DFT results

rev-vdW-DF2 gives Pt(111): cyclo[C(CH₂)CCHCHCH]* → cyclo[C(CH)CCHCHCH]* + H* (remark: not checked against measurements) a ΔE of reaction with adsorbates at infinite separation of 0.31 eV.

r²SCAN+rVV10 predicts that MoF₆ on Cl-terminated Si₀.₅Ge₀.₅(100)-(2×1), with one Cl per dimer atom (0.82 intact molecules per nm²) (remark: the gap nearly closes, so it's sensitive to the cell and method; one random arrangement of the alloy) has a shortest non-bonded adsorbate Mo to surface Cl distance of 3.96 Å and a largest adsorption-induced change in Mo-F bond length of 0.008 Å.

HSE06 ΔSCF on r²SCAN+rVV10 geometries gives a C atom (in C3H7AlO; bonded to 3 H and C; one of 2 alike) of the adsorbed product of the step O-H* + O-AlMe(OiPr)* → (O)2Al(OiPr)* + CH4 (earlier: AlMe2(OiPr) monomer binds at O-H and loses Me as CH4) on OH-terminated amorphous SiO₂ (4.1 OH nm⁻²) (θ = 0.69 nm⁻²) (remark: its lab check passed, but had no case like this; one small patch, and a learned potential made the glass; the surface is metastable, as it has a lower form; the product may have lower forms) a C 1s core-electron binding energy (CEBE) from the adsorbate-free substrate's vacuum level on a scale anchored to one measured line of 290.73 eV.

PBE0-D3(BJ)//ωB97X-D3(BJ) gives the gas-phase dissociation CoCp(PH3) → Co(PH3) + Cp (remark: not checked against measurements; a ground state's spin is unsure) a BDE at 0 K of 3.79 eV.

DFT-r2SCAN predicts that the point defect Hᵢ in 4H-carborundum (4H polytype, charge +1, Cs symmetry, local vibrational mode: the 2nd highest of 3, a bend or wag of H across its bond to C) (remark: may lie within the host's longitudinal optical band) has a wave number within the harmonic approximation of 987 cm⁻¹.

scalar-relativistic r²SCAN predicts that an isolated neutral K–Ag atom pair (most stable electronic state found, plus sign indicates excess positive charge on the Ag side) has a dipole moment function μ(R) at R = 0.25 Å of 0.18 D, a dipole moment function μ(R) at R = 0.3 Å of -1.02 D, a dipole moment function μ(R) at R = 0.35 Å of -1.91 D, a dipole moment function μ(R) at R = 0.4 Å of -3.97 D, a dipole moment function μ(R) at R = 0.45 Å of -4.24 D and a dipole moment function μ(R) at R = 0.5 Å of -3.25 D.

HSE06 ΔSCF on r²SCAN geometries predicts that an Al(Ga)-Oᵢ pair in InGaZnO₄ (indium gallium zinc oxide) [P2/m, monoclinic] (Ga and Zn ordered in rows, charge 0, on the O site with 1 Ga at 1.94 Å and 3 In at 2.21 to 2.23 Å, atom: O with 1 O at 1.45 Å, 1 Al at 1.83 Å and 1 In at 2.19 Å, part of the defect) (remark: such values missed their lab check) has an O 1s BE shift referenced to the mean over O sites in the pristine host of 1.83 eV.

PBE0-D3(BJ)//ωB97X-D3(BJ) predicts that dissociative ionization of gaseous TaCl₅(PH₃) to TaCl₅⁺ + PH₃ + 2e⁻ by electron impact (remark: not checked against measurements) has a thermochemical threshold at 0 K of 10.81 eV.

PBEsol ΔSCF on r²SCAN geometries predicts that an O atom (bonded to 1 Ti at 1.95 Å and 2 Hf at 2.13 to 2.17 Å; 1.6 Å from the defect's centre; 1.9 Å into the monoclinic HfO2(010) from the electrode's outer plane) at an O vacancy (2.1 Å into the monoclinic HfO2(010) from the electrode's outer plane) in a stack of (010)-oriented monoclinic HfO₂ between two (001)-oriented TiN electrodes with O added at an areal density of 7.5 nm⁻² (remark: atoms' shifts narrowly missed their lab check; one small model of the interface; includes a wider rearrangement of the stack) has a change in the same atom's O 1s binding energy on introducing the defect of 0.26 eV, an initial-state contribution to the O 1s core-level shift relative to the same atom without the defect of 0.16 eV and a ΔEB^final(O 1s), screening term only, vs. the same atom without the defect of 0.10 eV.

r²SCAN-D4//ωB97X-D3(BJ) gives Cu(OH)(g) + e⁻ → Cu(g) + OH⁻(g) (remark: not checked against measurements) a thermochemical threshold at 0 K of 1.54 eV.

ωB97M-V//ωB97X-D3(BJ) gives the gas-phase reaction between SiH(CH₃)₃ and OH yielding Si(CH₃)₃ and H₂O by abstraction (remark: this method missed its lab check on activation energies) an enthalpic barrier at 298 K from infinitely separated reactants along the doublet reaction path of -9.2 kJ mol⁻¹.

rev-vdW-DF2//r²SCAN+rVV10 predicts that the reaction La(Me2amd)* + 2 F* → La vacancy + LaF2(Me2amd)(g) (Me2amd = N,N'-dimethylacetamidinate) at a top La atom (originally bonded to 9 F) on LaF3(0001) (1.33 nm² cell) (remark: not checked against measurements) has an energy cost of releasing the etch product from the surface into the gas phase of 4.79 eV.